Calculations on the dissociation of adsorbed CHCHNCH into adsorbed CHCHN and CH on the Al-terminated NiAl(100) surface with harmonic transition-state theory on RPBE//rev-vdW-DF2 yield a log10 of the rate constant of the forward reaction in s⁻¹ at 200 °C of 6.3, a log10 of the rate constant of the forward reaction in s⁻¹ at 300 °C of 7.5, a log10 of the rate constant of the forward reaction in s⁻¹ at 400 °C of 8.3 and a log10 of the reverse rate constant in s⁻¹ at 300 °C, per site at unit coverages of -3.4.
Calculations on the gas-phase dissociative ionization e⁻ + Zr(OMe)4(OMe2) → Zr(OMe)3(OMe2)⁺ + OCH3 + 2 e⁻ with B2GP-PLYP-D3(BJ)//ωB97X-D3(BJ) (remark: not checked against measurements) yield a 0 K thermochemical threshold energy of 9.02 eV.
Calculations on a C atom (bonded to 3 F and C; C-F 1.31 to 1.43 Å, C-C 1.54 Å) of intact adsorbed hexafluoroacetylacetone (enol) on clean m-HfO₂(001) (0.95 nm⁻² coverage) with r2SCAN ΔSCF on r2SCAN+rVV10 geometries (remark: not checked against measurements; the surface is metastable, as it has a lower form; at best metastable, as a reacted form is lower; a bond of the surface opens) yield an initial-state part of the C 1s shift (relative to C bonded to 3 F and C in gaseous Hhfac, 1.34, 1.34, 1.34 and 1.52 Å from its heavy neighbours) of 0.39 eV.
Calculations on Pt on Ti's site in tetragonal SrTiO3 (I4/mcm) (charge -1, spin 1/2, about C1 symmetry, nucleus: O with 1 Ti at 1.92 Å, 1 Pt at 2.00 Å and 4 Sr at 2.63 to 2.90 Å, 2.0 Å from the atom with the most spin) with HSE06 hybrid DFT (remark: some of the distortion may be the host's own) yield an oxygen-17 hyperfine interaction tensor eigenvalue closest to zero of -10.9 MHz, a ¹⁷O A-tensor eigenvalue of intermediate magnitude of -11.0 MHz, an oxygen-17 hyperfine interaction tensor eigenvalue farthest from zero of -17.6 MHz and a core contribution to the ¹⁷O Fermi contact term of 1.26 MHz.
With RPBE, we obtain for an As3≡Ga• dangling bond near the HfO₂/GaAs(110) interface (1.0 Å into the GaAs from interface 2, the lower (110) face of GaAs against HfO2, total charge 0, reaction: Ga• + HF → Ga-F + H) (remark: one path at one site in one model; not checked against measurements) a reaction energy at infinite separation of reactants and products of 1.02 eV.
Calculations on N substituting for C neighboring a Si monovacancy in 4H-SiC (hk configuration, C(h) and Si(k) sites, total magnetic moment 1 μ_B for q = -2 and 0 μ_B for q = -3) with HISS (remark: this method missed its lab check) yield a (2-/3-) level relative to the valence band maximum of 3.07 eV and a (2-/3-) level's depth below the conduction band minimum of 0.61 eV.
Calculations on an O atom (bonded to 2 Ga and 1 Zn; 2.74 Å from the defect) at an O vacancy holding one H (charge -1; as H on metal; the missing O was bonded to 1 In and 2 Zn; nearest metals Zn at 1.7 Å, Zn at 1.9 Å, In at 2.3 Å, Ga at 3.3 Å and Ga at 3.7 Å) in In-Ga-Zn oxide (amorphous, 1:2:1 metal atomic ratio) with r2SCAN meta-GGA (remark: such values missed their lab check; a learned potential made the glass; metals trap two of the electrons, and in HSE06 such forms are almost never as stable as charge +1) yield a C_Q(¹⁷O) of 4.01 MHz and an EFG tensor asymmetry of 0.29.
With harmonic transition-state theory on RPBE//rev-vdW-DF2, we obtain for the splitting of surface-bound N(CH₃)₂ into adsorbed CH₃NCH₂ and one hydrogen adatom on the silicon-terminated (10-12) face of NbSi₂ precovered with 5.9 nitrogen atoms per square nanometer (1.53 nm² of surface per periodic cell) (remark: the surface itself rearranges; the layer rearranges into a lower form than its reference; the layer has a lower arrangement that the search missed; the barrier may be too low, as DFT didn't follow the whole path) a log10 of the reverse rate constant in s⁻¹ at 300 °C, per site at unit coverages of 5.4.